Calculated properties

formula	symmetry	functional	remark	E_f [eV/atom]
ZrCrMnOs	I4̄m2, No. 119	r²SCAN	doubtful: it includes the strain energy of another functional's geometry	0.10